Simulation summary

With HSE06, we obtain for the (11-20) In4HgAs4Se surface (#160) (film thickness 4.3 Å) a theoretical minimum direct energy gap of 2.345 eV. Calculations on Pb substituting for Ga in Ni2AuGa (P4/mmm) (1 in 8) with PET-OMat-S (machine-learned potential) yield a ΔE_sub of 1.66 eV.